[DFT (r2SCAN)] Ce₂O₂Cl₅ (space group Cmmm), (010) in-plane biaxial strain of -1.5%: longest distance from Cl to its first shell of neighbours = 3.501 Å, strain normal to the (010) plane = 0.685 %